Simulation summary

According to RPBE, β-nickel sulphide (remark: doubtful: it includes the strain energy of another functional's geometry) has a heat of formation of -0.27 eV per atom. As measured, it has a formation enthalpy of -82 kJ/mol, or -0.425 eV/atom (millerite, 298.15 K).
At the DFT (PBE) level, NiPt (Pm-3m) shows a density of 15.84 g/cm^3, a mean nearest-neighbor separation of 2.585 Å, a cell length a of 2.985 Å and a shortest Pt–X distance (X any atom) of 2.585 Å.
According to DFT-LDA, RuCu3Al8 (C222) (+2% biaxial strain in the (010) plane) has a DOS near E_F (about ±0.4 eV) of 0.407 states/eV per atom and an average in-plane stress (σ_xx + σ_yy)/2 (tensile > 0) of 2.865 GPa.
At the WC level, In2AlAs3 (Pm) (remark: doubtful: it includes the strain energy of another functional's geometry) shows a heat of formation of -0.27 eV per atom.
According to PET-OMAD-S+D3(BJ) (machine-learned potential), mercury thioindate (P-42m) has a heat of formation of -0.54 eV per atom.
At the DFT-LDA level, Bi2RuAlO6 (Fm-3m) (at 8 GPa) (remark: doubtful) shows a largest local spin magnetic moment μ_spin of 0.001 μ_B.
According to SevenNet-l3i5 (machine-learned potential), ordered Hf0.4Zr0.6Se2 (C2/m) (remark: doubtful: it relaxed to a cell whose proportions differ from the given one's by over 8%) has a Hill-averaged shear modulus G_H of 30.76 GPa, a VRH Young's modulus of 82.16 GPa, an isotropic Poisson ratio (VRH) of 0.336, an aggregate compressional wave velocity V_P of 4.273 km s⁻¹, a polycrystalline shear wave velocity of 2.125 km s⁻¹ and a Debye characteristic temperature from elastic data of 249.3 K.
According to DFT (PBE), SnGeSi (P3m1) has a calculated band gap E_g of 0.00 eV.
At the r2SCAN+rVV10 level, Mg2ZrSiO6 (R3) shows a heat of formation of -3.23 eV per atom.
At the HSE06 hybrid DFT level, CaSnZr2O6 (P4/mmm) shows a calculated band gap E_g of 3.75 eV.
At the DFT (PBE) level, ScBiAl2O6 (R3) (+0.8% uniaxial strain along [0001]) shows an average Poisson strain of -0.117 %.
At the DFT-LDA level, AgCu2Sn (Fm-3m) (+3% biaxial strain in the (111) plane) shows a DOS near E_F (about ±0.2 eV) of 0.242 states/eV per atom and a Fermi velocity averaged over the Fermi surface of 10.73 10⁵ m/s.